First-principles data

Compound & Case & Method & Remark & Quadrupole coupling C_Q of ¹⁷O [MHz] & Field-gradient asymmetry η \\
\hline
In-Ga-Zn oxide (amorphous, 3:1:2 metal atomic ratio) & O atom (bonded to 3 In; 3.02 Å from the defect) at interstitial H (charge -1; as H on metal; nearest metals In at 1.8 Å, Zn at 2.0 Å, Ga at 2.7 Å, In at 2.8 Å and Zn at 2.9 Å) & r2SCAN & such values missed their lab check; a learned potential made the glass; usually not the lowest form at this charge; includes a lasting rearrangement of the glass & 5.01 & 0.70 \\